Ag1 Bi2 S5 Sb1 [Cmc21] by r²SCAN+rVV10 => elastic modulus c44 15.1 GPa, elastic modulus c55 18.3 GPa, elastic modulus c66 9.9 GPa
Au2 Sc3 Sn3 [P-62m] by DFT (r2SCAN) => mean atoms-in-molecules (AIM) basin volume for Sc 11.7 Å3, mean atoms-in-molecules (AIM) basin volume for Au 26.6 Å3, mean atoms-in-molecules (AIM) basin volume for Sn 27.5 Å3
C10 F14 N1 Na1 [P-1] by r²SCAN+rVV10 shifted to the HSE06 gap => direct-transition absorption onset at α = 1 × 10⁴ cm⁻¹ 5.51 eV, calculated excess of the optical onset over the energy gap 0.40 eV, direct-transition absorption onset at α = 10 × 10⁴ cm⁻¹ 5.66 eV, α_direct at λ = 589 nm 0.00 per μm, ideal solar cell efficiency for a 0.5 μm thick absorber with direct absorption only 0.0 %
In1 S1 Se1 Zr1 [R3m] by DFT (r2SCAN) => number of 5s electrons per indium atom in filled states 1.7, centroid of the occupied In 5s PDOS (EF = 0) -4.27 eV, number of 5p electrons per indium atom in filled states 1.2, number of 4d electrons per zirconium atom in filled states 2.8, number of 4p electrons per selenium atom in filled states 4.5, centroid of the occupied Se 4p PDOS (EF = 0) -3.60 eV
Ra2PbF6 [Immm] by r²SCAN shifted to the HSE06 gap+SOC => direct-transition absorption onset at α = 1 × 10⁴ cm⁻¹ 6.24 eV, calculated excess of the optical onset over the energy gap 0.44 eV, direct-transition absorption onset at α = 10 × 10⁴ cm⁻¹ 6.24 eV, α_direct at λ = 589 nm 0.00 per μm, ideal solar cell efficiency for a 0.5 μm thick absorber with direct absorption only 0.0 %
Hf2 Zn1 [I4/mmm] by DFT (r2SCAN) => N_5d(EF) of Hf in states/(eV·Hf atom) 0.75, N_3d(EF) of Zn in states/(eV·Zn atom) 0.015
Al1 Cr1 Re1 [I4mm] by DFT (r2SCAN) => N(EF) including spin-orbit coupling 0.42 per eV per atom
C1 Cr2 Si1 Y1 [Cmcm] by DFT (r2SCAN) => first-neighbor distance r(Cr–C) 1.87 angstrom, first-neighbor distance r(Cr–Si) 2.45 angstrom, first-neighbor distance r(Y–C) 2.66 angstrom
Ba2 Bi1 I1 [R-3m] by r²SCAN shifted to the HSE06 gap+SOC => calculated excess of the optical onset over the energy gap 0.22 eV, direct-transition absorption onset at α = 10 × 10⁴ cm⁻¹ 1.78 eV, α_direct at λ = 589 nm 17 per μm, ideal solar cell efficiency for a 0.5 μm thick absorber with direct absorption only 24.3 %
SrAg4In8 [I4/mmm] by DFT (r2SCAN) => reflectance at 450 nm 76 %, reflectance at 550 nm 75 %, reflectance at 633 nm 76 %, reflectance at 650 nm 77 %
Ag1 La1 Pb1 Te3 [P21/m] by r²SCAN+rVV10 => average Bader charge of Ag 0.06 e, average Bader charge of Pb 0.81 e, average Bader charge of La 1.71 e, average Bader charge of Te -0.86 e
Fe6 La12 Mg1 [Im-3] by DFT (r2SCAN) => average Bader charge of La 0.72 e, average Bader charge of Mg -1.00 e, average Bader charge of Fe -1.21 e
Al2 Cd1 O6 Te1 [C2/c] by DFT (r2SCAN) => Vzz at the Te nucleus -35.5 ×10²¹ V/m², asymmetry parameter of the electric field gradient at Te 0.55
Ce1 Mg1 O8 Pa2 [I-4m2] by hybrid DFT (HSE06) => calculated bandgap 3.67 eV
Cs6 H5 I1 [C2/m] by r²SCAN+rVV10 shifted to the HSE06 gap => direct-transition absorption onset at α = 1 × 10⁴ cm⁻¹ 3.93 eV, calculated excess of the optical onset over the energy gap 0.03 eV, direct-transition absorption onset at α = 10 × 10⁴ cm⁻¹ 4.04 eV, α_direct at λ = 589 nm 0.00 per μm, ideal solar cell efficiency for a 0.5 μm thick absorber with direct absorption only 0.1 %
Rh2Sn3 [P63/mmc] by DFT (r2SCAN) => bare intraband plasma frequency ħω_p 5.33 eV, minimum Drude plasma frequency over polarization directions 3.87 eV, energy of the lowest plasmon mode 14.92 eV, αs (opaque sample) 42 %, daylight transmittance of a 10 nm film 28 %, bandwidth of hyperbolic dispersion 0.00 eV